Computed values

formula  system  theory  remark  ΔEB(Si 2p3/2) relative to Si coordinated by 3 Cl and one Si in Si₂Cl₆ gas [eV]
clean (001) face of HfO₂ in the monoclinic phase  Si atom (bonded to 3 Cl and Si) of intact adsorbed Si2Cl6, 0.95 nm⁻² coverage  PBEsol ΔSCF on r2SCAN+rVV10 geometries  not checked against measurements; the surface is metastable, as it has a lower form; at best metastable, as a reacted form is lower  -1.68